First-principles data

When a strontium fluoride(110) slab (Fm-3m) (CaF2 prototype, stepped 16.4 Å slab in a 4.09 Å × 11.58 Å cell, the outermost F) is calculated with DFT (r2SCAN), the QTAIM atomic charge is -0.87 e and the d_min(F-Sr) is 2.492 angstrom.
When a boron phosphide(100) slab (F-43m) (18.1 Å slab, cut between atomic planes 1.13 Å apart, with P outermost on one side and B on the other, reconstructed in a cell of 3.21 × 6.41 Å, on the side cut with B outermost, for the outermost B atom) is calculated with DFT (r2SCAN) (remark: may depend on the slab's thickness), the QTAIM atomic charge is 0.65 e and the nearest-neighbor B-B distance is 1.648 angstrom.